DFT results

Cs2AgGa3F12 (R-3m)
functional: HSE06
calculated smallest direct band-gap energy Eg,dir: 4.86 eV
calculated band-gap energy (incl. SOC): 4.76 eV

EuSc2Se4 (Pnma)
functional: HSE06
calculated smallest direct band-gap energy Eg,dir: 1.48 eV

Na2FeS2 (Ibam, orthorhombic)
functional: r²SCAN
calculated smallest direct band-gap energy Eg,dir: 1.34 eV

Mg2GeSiN4 (Pmn21, orthorhombic)
functional: HSE06
calculated smallest direct band-gap energy Eg,dir: 3.97 eV
calculated band-gap energy (incl. SOC): 3.97 eV

La2YScS6 (P21/c, monoclinic)
functional: r²SCAN
calculated smallest direct band-gap energy Eg,dir: 2.34 eV

YB3O6 (Ibam, orthorhombic)
functional: HSE06
calculated smallest direct band-gap energy Eg,dir: 7.20 eV
calculated band-gap energy (incl. SOC): 6.93 eV

C2H8Co3O10S2 (P21/c, monoclinic)
functional: HSE06
calculated smallest direct band-gap energy Eg,dir: 4.45 eV

KLu(C2O4)2·4H2O (I41/a, tetragonal)
functional: HSE06
calculated smallest direct band-gap energy Eg,dir: 5.31 eV
calculated band-gap energy (incl. SOC): 5.28 eV

Ag2UO2(PO4)2 (C2/m)
functional: HSE06
calculated smallest direct band-gap energy Eg,dir: 2.30 eV
calculated band-gap energy (incl. SOC): 2.18 eV

PdBrF (R-3m, rhombohedral)
functional: r2SCAN+rVV10
calculated smallest direct band-gap energy Eg,dir: 0.91 eV

Na2Ra2UO2S4 (P-1)
functional: HSE06
calculated smallest direct band-gap energy Eg,dir: 2.63 eV
calculated band-gap energy (incl. SOC): 2.39 eV
calculated direct band gap with SOC: 2.39 eV

TlMnGaSe3 (P21/m)
functional: r2SCAN+rVV10
calculated smallest direct band-gap energy Eg,dir: 0.68 eV
calculated band-gap energy (incl. SOC): 0.53 eV

VMoSe4 (P-6m2, hexagonal)
functional: HSE06
calculated smallest direct band-gap energy Eg,dir: 0.53 eV

Ba3ZnSi2 (P21/c, monoclinic)
functional: HSE06
calculated smallest direct band-gap energy Eg,dir: 0.92 eV
calculated band-gap energy (incl. SOC): 0.80 eV

K2B2S5 (Pnma, orthorhombic)
functional: HSE06
calculated smallest direct band-gap energy Eg,dir: 3.89 eV
calculated band-gap energy (incl. SOC): 3.89 eV

CrCoGe (Pnma, orthorhombic)
functional: r²SCAN
calculated smallest direct band-gap energy Eg,dir: 0.16 eV